- a free-standing (111) film of 5 cation layers cut from polar orthorhombic (Pca21) Hf0.5Zr0.5O2, polar axis c, Hf and Zr in alternate planes, with 2 × (OH⁻ added on the positive face and H⁺ added on the negative face) per 45 Å² cell: r²SCAN+rVV10 (remark: not checked against measurements; it may have no barrier to the lower form; sensitive to the arrangement of H; only metastable) electron potential energy in vacuum outside the positive polar surface minus that outside the negative one 0.28 eV, Δ(E_vac − E_VBM) relative to the bare film (bulk VBM, mean of the two faces) -1.69 eV